First-principles data

Calculations on La3Co4Ge2Si2 (space group I4/mmm) with r2SCAN meta-GGA yield a volume of 18.8 Å³/atom.

Calculations on CaMg2Al20 (space group P4/nmm) (compare: mixture) with RPBE yield a volume in RPBE of 18.18 Å³ per atom and a formation energy in RPBE of -0.021 eV per atom.